Calculated properties

1. Si2H6* → 2 SiH3* on Br-precovered Mo(110) (3.6 Br/nm²), A = 1.12 nm²: harmonic transition-state theory on optB88-vdW//rev-vdW-DF2 (remark: the same calculation in rev-vdW-DF2 missed its lab check on clean surfaces' barriers; it may split as it lands; only an estimate, as no saddle converged; further bonds break past the saddle) log10(kf/s⁻¹) at 200 °C 12.2, log10(kf/s⁻¹) at 300 °C 12.1, log10(kf/s⁻¹) at 400 °C 12.1